vdW-DF run on Cu₂HgSe₄Si (space group I-4), germanium substitutional on silicon (Ge_Si), 1 in 4 (remark: doubtful: it includes the strain energy of another functional's geometry) finished: substitution energy = 0.3 eV
DFT (PBE) run on ordered Sc₀.₅Al₀.₅N (space group P3m1), neutral aluminum self-interstitial (Alᵢ), 36-atom cell, from the pure elements (remark: doubtful: it includes the strain energy of another functional's geometry) finished: defect formation energy = 5.5 eV
DFT (r2SCAN) run on LaRuSi₃ (space group I4mm), (100) face, 6.4 Å film finished: density of states within about 0.2 eV of the Fermi level = 0.475 states/eV per atom
PET-OMAD-S+D3(BJ) (machine-learned potential) run on Al₃PSb₂ (space group Imm2), (100) face, 10.5 Å film finished: surface energy = 0.9 J/m²